With r²SCAN, we obtain for TiLa2Rb2S6 in C2/m a r2SCAN gap without the coupling of 1.85 eV. Calculations on AlPt2Mg4Ge in P-6m2 with r²SCAN yield a colour CIELAB (L*) of 78, a colour CIELAB (a*) of 1, a colour CIELAB (b*) of 6 and a colour CIELAB (C*) of 6. With r²SCAN, we obtain for Ni2W(CN)8 in I4/mcm a distance to the next valence band of 0.19 eV. Calculations on SnAg2GeTe4 in Fmm2 with r2SCAN+rVV10 yield an elastic constant (C44) of 12.5 GPa and an elastic constant (C66) of 9.8 GPa. Calculations on Pt3IrBa2Sb4 in P-4m2 with r²SCAN yield a states at the Fermi level of 0.57 per eV per atom. Calculations on Bi4La5Se in Immm with r2SCAN+rVV10 yield a shear modulus of 32.1 GPa, a Young's modulus of 81.0 GPa, a Poisson ratio of 0.26, a density of 7.70 g/cm³, a hydrostatic bulk modulus of 56.4 GPa and a universal anisotropy index of 1.7. With r²SCAN, we obtain for SnPd2Mg2 in Immm a mean Bader charge (Mg) of 1.58 e, a mean Bader charge (Pd) of -1.48 e and a mean Bader charge (Sn) of -0.20 e. With r2SCAN+rVV10, we obtain for Ta6Ba11S26 in P1 an electron effective mass of 0.61 electron masses. Calculations on epsilon-GaSe with r2SCAN+rVV10 yield a mean Bader charge (Ga) of 0.73 e and a mean Bader charge (Se) of -0.73 e. With r²SCAN, we obtain for Sc8Ge3SiTe4 in R-3m a mean Bader basin volume (Sc) of 11.9 Å³, a mean Bader basin volume (Ge) of 32.2 Å³, a mean Bader basin volume (Si) of 32.1 Å³ and a mean Bader basin volume (Te) of 37.2 Å³. With r²SCAN, we obtain for Ba5Zn in P4/mmm a nearest neighbours (Ba–Zn) of 3.55 Å and a nearest neighbours (Ba–Ba) of 3.79 Å. With r²SCAN, we obtain for SnGa3Pt12 in P4/mmm a colour CIELAB (L*) of 84, a colour CIELAB (a*) of 0.00, a colour CIELAB (b*) of -1 and a colour CIELAB (C*) of 1. Calculations on Al4Au3AgLa2 in P-4m2 with r²SCAN (remark: metallic, and in good metals electrons carry most of the heat) yield a bulk over shear modulus of 2.40, a longitudinal sound speed of 4.23 km/s, a transverse sound speed of 2.19 km/s, a mean sound speed of 2.45 km/s, a Debye temperature of 265 K and a minimum lattice thermal conductivity of 0.63 W/(m K). With HSE06, we obtain for NiBaN in Pnma a sizes of the largest moments within atomic spheres (Ni) of 0.77 μB and a sizes of the largest moments within atomic spheres (N) of 0.18 μB. Calculations on CoFeTa4O12 in Cmmm with r2SCAN+U yield an electrons per atom (filled shells, Co 3d) of 7.1, a band centre from the valence band top (filled shells, Co 3d) of -3.39 eV, an electrons per atom (filled shells, Fe 3d) of 6.1, a band centre from the valence band top (filled shells, Fe 3d) of -3.30 eV, an electrons per atom (filled shells, Ta 5d) of 2.3 and a band centre from the valence band top (filled shells, Ta 5d) of -5.41 eV. With HSE06, we obtain for VP4O12 in C2/c a calculated band gap of 3.18 eV. Calculations on Ni12La18O41 in Cm with HSE06 yield a calculated band gap of 1.47 eV. Calculations on MgY3C in Pm-3m with r²SCAN yield a states at the Fermi level per eV per atom of its element (Y 4d) of 0.50 and a states at the Fermi level per eV per atom of its element (C 2p) of 0.048. With r2SCAN+U, we obtain for MgFe2(PO4)2 in P1 an electron mass (at 22° from [01−1]) of 28 m_e and an electron mass (at 25° from the normal to the bc plane) of 44 m_e. Calculations on IrPdF6 in R-3 with r²SCAN yield a bulk over shear modulus of 1.92, a longitudinal sound speed of 3.17 km/s, a transverse sound speed of 1.76 km/s, a mean sound speed of 1.96 km/s, a Debye temperature of 247 K and a minimum lattice thermal conductivity of 0.67 W/(m K). Calculations on In4IrEu in Cmcm with r²SCAN yield a magnetic moment of 0.00 μB per atom. With r²SCAN, we obtain for Rh3Li5O8 in P-1 a volume of 9.1 Å³ per atom. Calculations on Sr2AlSbO6 in Fm-3m with r2SCAN shifted to the HSE06 gap yield an onset of direct absorption at 10 per μm of 6.06 eV, a direct absorption at 589 nm of 0.00 per μm and an efficiency of an ideal solar cell 0.5 μm thick by direct absorption of 0.0 %. Calculations on Fe2Cr in P-3m1 with r²SCAN yield a calculated band gap of 0.00 eV.